cubic common salt (NaCl) (space group Fm-3m), (110) facet, topmost Cl site, optimized 1×1 slab, 15.8 Å thick, cut between layers with spacing d = 1.98 Å, Na + Cl termination at both top and bottom | r2SCAN meta-GGA | outward displacement from the bulk site: 0.00 Å | lateral displacement from the bulk site: 0.00 Å | Bader charge: -0.88 e | shortest Cl-Na distance: 2.744 Å
tetragonal moly disilicide (MoSi2) (space group I4/mmm), (103) facet, C11b structure, Mo atom 2.02 Å beneath the top atom of a 16.2 Å slab, relaxed with 1×1 periodicity, cut through a 2.00 Å interplanar gap, Mo and Si exposed on each face | r2SCAN meta-GGA (remark: r2SCAN probably overstates the clean faces' magnetism) | outward displacement from the bulk site: 0.02 Å | lateral displacement from the bulk site: 0.03 Å | Bader charge: 0.14 e | shortest Mo-Si distance: 2.587 Å